Calculated properties

Sc4Pt2PdCu (space group R-3m), Ag substituting for Pt, 1 in 8 by HSE -> ΔE_sub 2.42 eV
Cu7 Sn1 (space group Fm-3m, no. 225), Bi_Sn center, 1 in every 4 substituted by r2SCAN+SOC (remark: doubtful: it includes the strain energy of another functional's geometry) -> ΔE_sub 1.56 eV